Calculated properties

Crystal	Symmetry	System	Method	Remark	Result
V3Rh2Pt	P4/mmm	(110) surface plane, 7.6 Å thick film	r2SCAN	-	surface energy per unit area 2.82 J m-2
MgZn5Ge3O12	P1	-	PBEsol	doubtful	harmonic mean of the directional hole effective masses 4.041 m₀
Fe3Co4Ga	P4/mmm	neutral gallium-on-cobalt antisite defect, 32-atom supercell, referenced to the pure elements	PET-OMat-S (machine-learned potential)	-	formation energy E_f 0.58 eV
Ba2RhNi	R3m	(11-20) surface plane, 8.5 Å thick film	HISS	-	vacuum work function 2.43 eV
Sr2AlNbO6	Fm-3m	rubidium on the strontium site, 1/8 substitution	PBEsol	-	substitutional energy 4.85 eV
hexagonal Ta2N	P-31m	silver on the tantalum site, 1/18 substitution	r2SCAN	-	near-Fermi-level density of states (DOS, window half-width ≈ 0.4 eV) 0.330 states/eV per atom
AuAgCu2	Pmmm	(110) surface plane, 8.8 Å thick film	r2SCAN	-	calculated band gap 0.00 eV
Heusler PrAu2In	-	(110) surface plane, 5.0 Å thick film	LDA	-	near-Fermi-level density of states (DOS, window half-width ≈ 0.2 eV) 2.132 states/eV per atom; spin polarization P close to the Fermi level 77.37 %; maximum atom-resolved spin moment 2.629 μ_B
La2AsTe	R-3m	(10-10) surface plane, 11.4 Å thick film	HSE12	-	near-Fermi-level density of states (DOS, window half-width ≈ 0.2 eV) 0.358 states/eV per atom
Pb4Sn4Se2Te3S3	Pm	-	r2SCAN	doubtful: it includes the strain energy of another functional's geometry	E_mix (ref. Pb2Sn2SeTe3 and Pb2Sn2SeS3, both R3m) 35.23 meV/atom
Ti2CrIr	Fm-3m	(110) surface plane, 8.6 Å thick film	mBEEF	-	vacuum work function 4.56 eV
MgIn2Se4	P-42m	-	r2SCAN	-	cell length a 5.817 Å; cell length c 5.940 Å
Bi4Te3SeS2	Cm	-	LDA	doubtful: the gap is so narrow that the bands may be inverted	harmonic mean of the directional hole effective masses 0.196 m₀
RbMgSbBr6	P312	Te substituting for Br, 16.7% Te	HSE06	doubtful: the k-mesh, or the interpolation on it, may be too coarse	calculated widest band gap in the vicinity of the Fermi level 1.154 eV; net spin magnetisation per cell 0.000 μ_B; maximum atom-resolved spin moment 0.000 μ_B
Ba4AsBr5	Immm	-	LDA	-	harmonic mean of the directional hole effective masses 2.331 m₀
WSi2C3	Imm2	(100) surface plane, 4.6 Å thick film	HSE06	-	near-Fermi-level density of states (DOS, window half-width ≈ 0.2 eV) 0.142 states/eV per atom
La2Cr2CSi2	I4/mmm	(100) surface plane, 7.9 Å thick film	PBEsol	-	surface energy per unit area 1.50 J m-2
B1 YS	-	(001) surface plane, 16.4 Å thick film	PET-OMat-S (machine-learned potential)	-	surface energy per unit area 0.44 J m-2
BeAs2	P21/c	neutral arsenic vacancy (site 3 of 4), 48-atom supercell	HSE06	-	calculated widest band gap in the vicinity of the Fermi level 0.594 eV; calculated HOMO-LUMO energy gap ΔEHL 0.594 eV; net spin magnetisation per cell 1 μ_B; maximum atom-resolved spin moment 0.265 μ_B
Ag2TeS	Cmc21	neutral Ag vacancy (next to 3 Ag, 1 S and 2 Te), 32-atom cell	r2SCAN	-	average outward movement of the atoms coordinating the defect site -0.089 Å; largest displacement magnitude among host-lattice atoms 0.198 Å
SrAg2In5	Immm	(010) surface plane, 12.2 Å thick film	HSE06	-	near-Fermi-level density of states (DOS, window half-width ≈ 0.2 eV) 0.339 states/eV per atom
V15W	Cmmm	-	HSE06	doubtful: it relaxed to a cell whose proportions differ from the given one's by over 8%	ΔHf -0.02 eV atom⁻¹
YTiPd6	Pmm2	-	LDA	doubtful: it includes the strain energy of another functional's geometry	ΔHf -0.67 eV atom⁻¹
La3RuTe	C2/m	(010) surface, 8.6 Å film	N12	-	calculated band gap 0.00 eV
SrIn2SnO6	R-3	(11-20) surface plane, 11.1 Å thick film	r2SCAN	-	calculated band gap 2.37 eV
Ca2HgSn	Fm-3m	(110) surface plane, 10.7 Å thick film	r2SCAN	-	valence band maximum below the vacuum level 3.22 eV
BaScCuSe3	P21/m	(010) surface plane, 4.0 Å thick film	HSE06	-	surface energy per unit area 0.41 J m-2
bridgmanite (MgSiO3)	Pnma	tungsten on the magnesium site, 1/8 substitution	HSE06	doubtful: two programs disagree under PBEsol	maximum atom-resolved spin moment 1.102 μ_B
Li3PTe2Se2	Pc	-	PET-OMat-S (machine-learned potential)	-	ΔHf -0.63 eV atom⁻¹
CaPtSi	P21/c	(010) surface plane, 8.6 Å thick film	r2SCAN	-	near-Fermi-level density of states (DOS, window half-width ≈ 0.2 eV) 0.430 states/eV per atom
TiNb6Ga	Amm2	-	HSE06	-	near-Fermi-level density of states (DOS, window half-width ≈ 0.4 eV) 0.820 states/eV per atom
Y3Ni2AuIn3	P-62m	(10-10) surface plane, 19.5 Å thick film	HISS	doubtful: it includes the strain energy of another functional's geometry	surface energy per unit area 1.41 J m-2